1. AgRh$_{3}$ in Pm$\bar{3}$m, cubic: GGA-PBE (remark: doubtful) net moment 0.2 μB/atom
2. NbFe$_{2}$Al in Fm$\bar{3}$m, cubic, in the unit cell of NbRu$_{2}$Al: GGA-PBEsol net moment 0.0 μB/atom
3. CoCuAg$_{2}$ in Fm$\bar{3}$m, cubic: GGA-PBE net moment 0.4 μB/atom
4. IrNi in P$\bar{3}$m1, trigonal: DFT-LDA (remark: doubtful) net moment 0.0 μB/atom
5. NaTiSe2 in R-3m: GGA-PBEsol net moment 0.1 μB/atom
6. NiCu in P4/mmm, on the lattice of AuCu: GGA-PBE net moment 0.2 μB/atom
7. HfNiGe in F$\bar{4}$3m, cubic, in the unit cell of HfNiSn: DFT-LDA net moment 0.0 μB/atom
8. ZrNiGe in F-43m, on the lattice of TiNiGe: GGA-PBE net moment 0.0 μB/atom
9. RuAlN2 in P-4m2: GGA-PBEsol net moment 0.1 μB/atom
10. half-Heusler ZrCoSb in F-43m, on the lattice of ZrCoBi: AM05 net moment 0.0 μB/atom
11. NiAl in P4/mmm, tetragonal, in the unit cell of TiAl: GGA-PBEsol net moment 0.0 μB/atom
12. ScNi$_{2}$Sn in Fm$\bar{3}$m, cubic, in the unit cell of ScNi$_{2}$Ga: DFT-LDA net moment 0.0 μB/atom